First-principles data

A Mo atom (bonded to 2 O and 2 Cl, and to 2 O of the surface) of intact adsorbed MoO2Cl2 on hydroxyl-covered m-HfO2(-111) with terminal OH at 2.3/nm², bridging OH at 2.3/nm² and H2O at 2.3/nm² (coverage = 0.76/nm2) was studied in PBEsol ΔSCF on r2SCAN+rVV10 geometries (remark: not checked against measurements; a bond of the surface opens; less sure, as electrons probably drifted into a level that the hole pulls down; less sure for a transition metal in a compound), where its Mo 3d5/2 CLS (reference: Mo bonded to 2 O and 2 Cl in MoO2Cl2 gas) equals -2.19 eV.